First-principles data

RuAuNi4Si6 (Pmm2) | DFT (r2SCAN) | enthalpy of formation: -0.3 eV atom⁻¹